We ran DFT-PBEsol on CsBrCl2 (caesium dichlorobromide) [P6_3/mmc] and found that its stiffness matrix element C11 is 10.70 GPa, its stiffness matrix element C12 is 7.45 GPa, its stiffness matrix element C13 is 6.66 GPa, its stiffness matrix element C33 is 10.33 GPa and its stiffness matrix element C44 is -0.34 GPa.
When K2TlAsF6 [R3] is calculated with SevenNet-l3i5 (machine-learned potential) (remark: doubtful: the cell is unstable against strain in DFT), the stiffness matrix element C11 is -39.72 GPa, the stiffness matrix element C12 is 107.1 GPa, the stiffness matrix element C13 is 14.44 GPa, the stiffness matrix element C33 is 20.48 GPa and the stiffness matrix element C44 is 6.06 GPa.
We ran PET-MAD-S 1.6 (machine-learned potential) on IrTa2 [I4/mmm] (remark: doubtful: the cell is unstable against strain in DFT) and found that its stiffness matrix element C11 is 247.8 GPa, its stiffness matrix element C12 is 270.3 GPa, its stiffness matrix element C13 is 171.9 GPa, its stiffness matrix element C33 is 326.9 GPa and its stiffness matrix element C44 is 103.2 GPa.
When CsRbSe [P4/nmm] is calculated with PET-OMat-S (machine-learned potential), the stiffness matrix element C11 is 17.44 GPa, the stiffness matrix element C12 is 3.14 GPa, the stiffness matrix element C13 is 7.53 GPa, the stiffness matrix element C33 is 27.32 GPa and the stiffness matrix element C44 is -4.02 GPa.
We ran PET-OMat-S (machine-learned potential) on AuN2P [I-42d] (remark: doubtful: the cell is unstable against strain in DFT) and found that its stiffness matrix element C11 is 277.0 GPa, its stiffness matrix element C12 is 134.8 GPa, its stiffness matrix element C13 is 155.5 GPa, its stiffness matrix element C33 is 271.8 GPa and its stiffness matrix element C44 is 86.87 GPa.
We ran DFT (LDA) on As2PbSi [I-42d] (remark: doubtful: the cell is unstable against strain in DFT) and found that its stiffness matrix element C11 is 119.2 GPa, its stiffness matrix element C12 is 64.84 GPa, its stiffness matrix element C13 is 42.02 GPa, its stiffness matrix element C33 is 43.41 GPa and its stiffness matrix element C44 is 16.99 GPa.
We ran PET-OMat-S (machine-learned potential) on ErNbSi [P4/nmm] and found that its stiffness matrix element C11 is 110.5 GPa, its stiffness matrix element C12 is 114.6 GPa, its stiffness matrix element C13 is 68.39 GPa, its stiffness matrix element C33 is 164.7 GPa and its stiffness matrix element C44 is 56.26 GPa.
When CHf4NV2 [P-3m1] is calculated with MACE-MPA-0 (machine-learned potential), the stiffness matrix element C11 is 211.8 GPa, the stiffness matrix element C12 is 126.0 GPa, the stiffness matrix element C13 is 75.07 GPa, the stiffness matrix element C33 is 194.9 GPa and the stiffness matrix element C44 is -30.28 GPa.
We ran DFT (LDA) on K2NaSbO4 [I-4] and found that its stiffness matrix element C11 is 95.98 GPa, its stiffness matrix element C12 is 22.66 GPa, its stiffness matrix element C13 is 34.17 GPa, its stiffness matrix element C33 is 40.82 GPa and its stiffness matrix element C44 is 7.84 GPa.
When IrNiSnTi [I-4m2] is calculated with SevenNet-0 (machine-learned potential), the stiffness matrix element C11 is 177.0 GPa, the stiffness matrix element C12 is 124.2 GPa, the stiffness matrix element C13 is 161.2 GPa, the stiffness matrix element C33 is 207.7 GPa and the stiffness matrix element C44 is 33.12 GPa.
We ran PET-OMat-S (machine-learned potential) on IrMn2Sn [F-43m] (remark: not the ground state) and found that its stiffness matrix element C11 is 62.23 GPa, its stiffness matrix element C12 is 118.6 GPa and its stiffness matrix element C44 is 74.39 GPa.
We ran DFT-PBEsol on BaGaIrTi [F-43m] (remark: doubtful: the cell is unstable against strain in DFT) and found that its stiffness matrix element C11 is 130.4 GPa, its stiffness matrix element C12 is 90.87 GPa and its stiffness matrix element C44 is -60.08 GPa.
When Ag3LaPt2 [P6/mmm] is calculated with SevenNet-l3i5 (machine-learned potential), the stiffness matrix element C11 is 103.3 GPa, the stiffness matrix element C12 is 140.0 GPa, the stiffness matrix element C13 is 74.45 GPa, the stiffness matrix element C33 is 188.2 GPa and the stiffness matrix element C44 is 36.51 GPa.
When Ge4SSeTe2 [R3m] is calculated with PET-OMat-S (machine-learned potential) (remark: doubtful: the cell is unstable against strain in DFT), the stiffness matrix element C11 is 27.47 GPa, the stiffness matrix element C12 is 65.90 GPa, the stiffness matrix element C13 is 6.84 GPa, the stiffness matrix element C33 is 20.17 GPa and the stiffness matrix element C44 is 0.80 GPa.
When Ca2SiTe4 [I-42m] is calculated with DFT-PBEsol (remark: doubtful: the cell is unstable against strain in DFT), the stiffness matrix element C11 is 25.03 GPa, the stiffness matrix element C12 is 6.86 GPa, the stiffness matrix element C13 is 5.19 GPa, the stiffness matrix element C33 is 8.51 GPa and the stiffness matrix element C44 is -3.73 GPa.
When scheelite lutetium niobate [I4_1/a] is calculated with DFT-PBEsol (remark: doubtful: the cell is unstable against strain in DFT), the stiffness matrix element C11 is 281.3 GPa, the stiffness matrix element C12 is 131.7 GPa, the stiffness matrix element C13 is 72.37 GPa, the stiffness matrix element C33 is 227.2 GPa and the stiffness matrix element C44 is 33.03 GPa.